Simulation summary

GGA-PBEsol run on Mo6IrCu (Pm-3, cubic) finished: N(E) within ~0.2 eV of EF = 1.085 states/eV per atom, Voigt–Reuss–Hill shear modulus = 93.27 GPa, aggregate Young's modulus Y (VRH) = 251.8 GPa, elastic tensor component C11 = 499.8 GPa, elastic tensor component C12 = 169.6 GPa, elastic tensor component C44 = 62.39 GPa
GGA-PBEsol run on CoNiZn2 (P4/mmm, tetragonal) finished: ρ × λ (directional average) = 12.14 10⁻¹⁶ Ω m², resistivity–mean free path product in the basal plane = 11.13 10⁻¹⁶ Ω m², ρλ along the c-axis = 14.82 10⁻¹⁶ Ω m², VRH Poisson's ratio = 0.316, vL (polycrystal) = 5.577 km s⁻¹, polycrystalline transverse sound velocity = 2.890 km s⁻¹
HSE run on ordered In0.2Ga0.4Al0.4N (Cm, monoclinic) finished: computed energy gap = 2.82 eV
optB86b-vdW run on SrZnInGe2 (Imm2, orthorhombic) (remark: doubtful: it includes the strain energy of another functional's geometry) finished: formation energy from the elements = -0.31 eV/atom
r²SCAN run on Hg3In3AsP2Se3 (Cm, monoclinic) finished: formation energy from the elements = -0.34 eV/atom
GGA-PBEsol run on La3In2 (Immm, orthorhombic) finished: cell volume per atom = 30.5 Å³/atom
r²SCAN run on BaCdSe2 (P63/mmc) finished: effective mass of electrons = 0.18 mₑ
r²SCAN run on MoPd5 (Cmmm, orthorhombic) finished: N(E) within ~0.2 eV of EF = 0.802 states/eV per atom, Voigt–Reuss–Hill shear modulus = 82.08 GPa, aggregate Young's modulus Y (VRH) = 217.1 GPa, VRH Poisson's ratio = 0.323, vL (polycrystal) = 5.183 km s⁻¹, polycrystalline transverse sound velocity = 2.652 km s⁻¹